Simulation summary

PW6B95-D3(BJ)//ωB97X-D3(BJ) predicts that the encounter complex in the gas-phase protolytic reaction of Ta(CH<sub>3</sub>)<sub>3</sub>Cl<sub>2</sub> with N<sub>2</sub>H<sub>4</sub> yielding Ta(NH<sub>2</sub>NH)(CH<sub>3</sub>)<sub>2</sub>Cl<sub>2</sub> and CH<sub>4</sub> (calculated as a singlet) (remark: not checked against measurements) has an enthalpy at 298 K relative to the separated reactants of -58.7 kJ/mol.

DD-r2SCAN gives the Ge<sub>Si</sub>-Ge<sub>Si</sub> complex in beta-Si<sub>3</sub>N<sub>4</sub> [P6<sub>3</sub>/m] (total spin moment of 1 μB in the -1 charge state and 0 μB in the -2 charge state, with a metastable structure in the -2 charge state) (remark: one charge is never the lowest (negative U); such values missed their lab check) an emission width at 0 K (hole capture at charge -2) of 0.67 eV.